We ran rev-vdW-DF2 on the surface reaction Ir(C₂H₅)(CO)₃_ads → Ir(CO)₃_ads + C₂H₅_ads over Ir(111) (remark: this method missed its lab check; a ligand is bound by another atom than usual) and found that its activation barrier from the adsorbed reactant is 1.05 eV.

We ran TASK on substitutional V at the Si site near the interface between SiO₂ and the polar faces of 4H-SiC (within the 4H-SiC layer, 1.3 Å from its C-polar (0001̄) face adjoining SiO₂ at interface 2, site bonded to 4 C) (remark: one site in one model) and found that its transition level above valence band of 4H-SiC (+1/0) is 0.99 eV and its transition level above valence band of 4H-SiC (0/-1) is 2.08 eV.

When the reaction Ni(CO)4* + O* → Ni(CO)3* + CO2* on Ni(111) is calculated with RPBE//rev-vdW-DF2 (remark: this method puts whole depositions too far uphill), the reaction energy (each species adsorbed separately) is -0.16 eV.

We ran TASK on r2SCAN geometries on Be-doped SiGe (F-43m, 3.7×10²⁰ cm⁻³, 1.56% of Si sites substituted) (long-range-ordered alloy, regularly spaced neutral dopants, constrained to the pristine r2SCAN cell, no SO coupling) (remark: the same calculation in HSE06 missed its lab check) and found that its optical effective mass of the holes is 0.306 m_e and its unscreened plasma energy is 1.82 eV.

When the reactant complex of the gas-phase oxidative addition Ru(cymene) + HBr → RuH(cymene)Br (triplet; cymene: p-cymene) is calculated with ωB97X-D3(BJ), the total Hirshfeld charge on the first reactant's atoms is -0.13 e and the net spin population on the first reactant's atoms is 1.91.

We ran r2SCAN meta-GGA on a Ga atom (bonded to 5 O; to 4 O without the defect; 2.87 Å from the defect) at interstitial H (charge -1; as a hydroxyl; nearest metals Ga at 2.5 Å, Zn at 2.5 Å, Zn at 2.6 Å, Ga at 2.7 Å and In at 2.9 Å) in amorphous In-Ga-Zn oxide (In:Ga:Zn = 1:3:2) (remark: such values missed their lab check; a learned potential made the glass; metals trap two of the electrons, and in HSE06 such forms are almost never as stable as charge +1; includes a lasting rearrangement of the glass) and found that its quadrupole coupling C_Q of ⁷¹Ga is 11.1 MHz and its field-gradient asymmetry η is 0.87.

When a Ga atom (bonded to 4 O; 3.45 Å from the defect) at an O vacancy holding one H (charge +1; as H on metal; the missing O was bonded to 1 In and 2 Ga; nearest metals Ga at 1.9 Å, In at 2.2 Å, Ga at 2.3 Å, Ga at 3.1 Å and Ga at 3.7 Å) in amorphous In-Ga oxide (In:Ga = 1:2) is calculated with HSE06 on r2SCAN geometries (remark: such values missed their lab check; a learned potential made the glass), the quadrupole coupling C_Q of ⁷¹Ga is -10.3 MHz.

When the reaction Ru(chd)(CO)3* → Ru(CO)3* + chd* on Al-terminated RuAl(100) precovered with 1.2 chd per nm² (1.61 nm² cell, chd: 1,3-cyclohexadiene) is calculated with harmonic transition-state theory on optB88-vdW//rev-vdW-DF2 (remark: the same calculation in rev-vdW-DF2 missed its lab check on clean surfaces' barriers; a lower path may have been missed; any barrier to entering the layer is left out; DFT didn't follow the whole path; may be too fast, as any rise to the separated fragments isn't counted), the log10 of the reaction probability per collision from the gas (300 °C, if the layer doesn't block it) is 0.0.

When the first transition state in the aqueous cleavage of the Si-O bond of SiF3-OHf(OH)3 (a cluster model of a silicate of Hf) by water (helped by H3PO4) (3 further explicit waters, etchant at 1 mol/L, associative path; at this point: Si-O forms and 2 H transfers) is calculated with B3LYP-D4/C-PCM, the Si-O distance (bond to the leaving group) is 1.608 Å, the magnitude of the imaginary frequency is 630 cm-1, the Si-O distance (forming bond) is 1.880 Å and the angle between the forming bond and the bond to the leaving group is 89 degrees.

We ran LC-ωPBE on an O₂Ge-back-bonded Ge dangling bond near the GeO₂/Ge(001) interface of model 2 (1.1 Å into the amorphous GeO2 from interface 1, total charge 0, reaction: Ge• + HCl → Ge-Cl + H) (remark: one path at one site in one model; the released atom ends up bonded, not free; may include a change elsewhere in the stack; the start is hardly a minimum; not checked against measurements) and found that its energy of the initial state relative to the neutral dangling bond alone and HCl in the gas is 0.68 eV.

We ran rev-vdW-DF2 on dissociation of adsorbed H₂ into 2 adsorbed H on Ru(101̄5) precovered with 1.8 2,3-dimethylbutadiene per nm² (1.69 nm² cell, dmbd: 2,3-dimethylbutadiene) (remark: this method missed its lab check on clean surfaces' barriers; an adsorbed state may be short-lived; it may split as it lands; no saddle was found on the path) and found that its energy of the proposed path's top above the adsorbed reactant is 0.00 eV.

We ran HSE06 ΔSCF on r2SCAN+rVV10 geometries on a C atom (bonded to 3 H and C; 2.3 Å above the adsorbate-free surface's top heavy atom) of intact adsorbed SiH2(NHtBu)2 on bare β-Si₃N₄ (0001) surface (adsorption density 0.67 nm⁻²) (remark: not checked against measurements; the surface is metastable, as it has a lower form; partly dissociated, with a bond stretched by over 18%; at best metastable, as a reacted form is lower) and found that its core-level C 1s binding-energy shift (relative to C bonded to 3 H and C in gaseous SiH2(NHtBu)2) is -0.52 eV.

When SiI₃CH₃* → SiI₂CH₃* + I* on Mo(110) is calculated with harmonic transition-state theory on r2SCAN+rVV10//rev-vdW-DF2 (remark: the same calculation in rev-vdW-DF2 missed its lab check on barriers; it probably has a faster way to split; no saddle, as the path falls straight to the products; a reactant or product has no intact minimum; further bonds break past the saddle), the log10 of the backward rate constant in s⁻¹ (300 °C, per site at unit coverages) is -10.5.

We ran r2SCAN meta-GGA on B diffusing interstitially in Ta₂N in P3̄1m, no. 162 (ground state B on a N site with the N kicked out, highest saddle point for in-plane migration in (001), B coordinated by 6 Ta) and found that its vibrational energy ħω of B in the fixed host (lower of two modes across the path) is 64 meV and its vibrational energy ħω of B in the fixed host (higher of two modes across the path) is 128 meV.

When the reaction Ni(iPr-amd)2(g) + 4 SiH2Cl2(g) → NiSi2(s) + 2 SiCl2(g) + 6 C2H4(g) + 4 HCN(g) + 5 H2(g) + 4 HCl(g) (iPr-amd: N,N'-diisopropylacetamidinate) is calculated with RPBE//rev-vdW-DF2 (remark: this method missed its lab check, putting depositions too far uphill), the electronic reaction energy is 13.40 eV, the reaction free energy with each gas at 1 bar (200 °C) is 0.32 eV, the reaction free energy with each gas at 1 bar (300 °C) is -2.03 eV and the reaction free energy with each gas at 1 bar (400 °C) is -4.38 eV.

We ran LAK on r2SCAN geometries on an O atom (bonded to 3 Ga at 1.85 to 1.87 Å) (the lower in coupling of 2 such) in amorphous In-Ga oxide (In:Ga = 1:5) (defect-free, quenched sample 3) (remark: such values missed their lab check; a learned potential made the glass) and found that its quadrupole coupling C_Q of ¹⁷O is -3.60 MHz.

We ran r2SCAN on HSE06 geometries on Ba on Hf's site next to Ta on Hf's site in monoclinic HfO2 in P21/c (charge 0, spin 1/2, about C1 symmetry, nucleus: Ta with 7 O at 1.85 to 2.24 Å, part of the defect, 4.68 Å from the atom with the most spin) (remark: this charge is never the stable one) and found that its net spin on the atom (in its Voronoi cell) is 0.000 electrons.

We ran rev-vdW-DF2//r2SCAN+rVV10 on the reaction HCl(g) → Cl* + H* (dissociative adsorption) at the two atoms of one dimer (bare As and bare As) on clean InAs(001)(2×4)-β2 (top-layer dimer, 2.96 nm² cell) (remark: not checked against measurements) and found that its adsorption energy before reaction (negative if bound) is -0.27 eV and its reaction energy (from the separated reactants to the product) is 0.33 eV.

We ran r2SCAN meta-GGA on SiC in P6₃mc, no. 186 (6H phase, sheared along [21̄1̄0] on (0001), remaining stresses zero) and found that its lowest phonon frequency (of the zone-centre optical modes, negative if imaginary, at 28% shear strain) is 2.44 THz.

When the reaction AlMe3 → AlMe2* + Me* (dissociative adsorption) on bare GaAs film surface, (110) orientation (periodic surface cell, 1.35 nm²) is calculated with transition-state theory on RPBE//r2SCAN+rVV10 (remark: r2SCAN+rVV10 missed its lab check on barriers), the log10 of the rate of crossing the barrier in s⁻¹ (from the gas at 1 Torr, per free site, 400 °C) is -2.0.

When random substitution of silicon by molybdenum in MoSi₂ in I4/mmm, no. 139 (starting from ferromagnetic order, with defects on 18% of silicon positions, or 12.2 out of 100 sites in the crystal) is calculated with LDA on PBEsol geometries (remark: run without spin, though such a defect may be magnetic; a cell changed shape, which a film might not allow; relaxed without spin), the density of states at the Fermi level is 0.37 states/(eV atom).

When N on O's site next to N on O's site in MgO in Fm-3m (charge -1, spin 1/2, about D2h symmetry, nucleus: O with 6 Mg at 2.07 to 2.11 Å, 3.02 Å from the atom with the most spin, mean of 4 alike) is calculated with r2SCAN on HSE06 geometries, the quadrupole coupling eQVzz/h of ¹⁷O is 0.43 MHz and the net spin on the atom (in its Voronoi cell) is -0.001 electrons.

When F on O's site next to a vacancy of O in α-quartz SiO2 in P3221 (net spin 1 μB at charge +2 and 0 μB at charge +1, in a metastable form at charge +1) is calculated with r2SCAN meta-GGA (remark: one charge is never the lowest (negative U); the pair isn't bound at some charges; such energies were too low in their lab check), the vertical emission energy if radiative (electron capture at charge +2) is 3.12 eV, the vertical photoionization energy (electron release from charge +1) is 6.53 eV, the vertical emission energy if radiative (hole capture at charge +1) is 0.08 eV and the vertical photoionization energy (hole release from charge +2) is 3.49 eV.

We ran TASK on W_Ga near the a-HfO₂/a-InGa₃Zn₂O₈ interface (0.9 Å from interface 2 in a-InGa₃Zn₂O₈, coordinated by 4 O) (remark: one site in one model; a metastable level in HSE06; the glass itself may hold the carrier) and found that its transition level above valence band of amorphous InGa3Zn2O8 (+1/0) is 2.60 eV.